At the MACE-MPA-0 (machine-learned potential) level, CoNiPd [Imm2, no. 44] shows a wavenumber of the lowest-lying optical phonon at the Brillouin zone centre (negative if imaginary) of 137.2 cm⁻¹. According to HSEsol, B7N4As3 [I-4m2, no. 119] (constrained to the B7N4P3 lattice) has a calculated minimum vertical band gap of 0.439 eV. According to MACE-MPA-0 (machine-learned potential), Ga7PAs6 [I-4m2, no. 119] has an incompressibility of 67 GPa. According to PBEsol+D3, PbLa2SnO6 [R3, no. 146] has a ΔEf of -2.51 eV/atom. According to PET-OMAD-S+D3(BJ) (machine-learned potential), In2AlP2As [I-4m2, no. 119] has a wavenumber of the lowest-lying optical phonon at the Brillouin zone centre (negative if imaginary) of 51.37 cm⁻¹, an average lattice thermal conductivity at 300 K of 16.24 W/(m K), a κph(300 K) perpendicular to the c axis of 18.78 W/(m K) and a mean κ_lat of the monoisotopic crystal at T = 300 K of 16.26 W/(m K). At the DFT (r2SCAN) level, YSn3As4 [Pm-3m, no. 221] shows a volume per atom of 24.3 Å³/atom. According to hybrid DFT (HSE06), In3Al4P4As3 [R3m] has a volume per atom of 23.7 Å³/atom. According to DFT (r2SCAN), Ti2FeIr2PdAl2 [P-4m2] (+2% biaxial strain in the (001) plane) (remark: without LO-TO splitting) has a top zone-centre optical mode of 369 cm⁻¹. According to r2SCAN+rVV10, ordered Ga0.625In0.375Sb [P3m1, no. 156] has a ΔEf of -0.17 eV/atom. According to hybrid DFT (HSE06), MnNiF6 [R-3] has a net magnetic moment μ of 0.62 Bohr magnetons per atom. As measured, it has a saturation moment per atom of 0.569 μB (LiSbF6 type, 4.2 K, magnetization vs 1/H). At the DD-PBE0 level, BaSrSTe [R3m, no. 160] shows a calculated minimum vertical band gap of 3.303 eV. According to DFT (r2SCAN), Tl2SBr2Cl4 [I4/mmm] has a hole effective mass (harmonic mean over directions) of 3.609 m0 and a maximum zone-centre vibrational frequency of the computational cell of 328.7 cm⁻¹.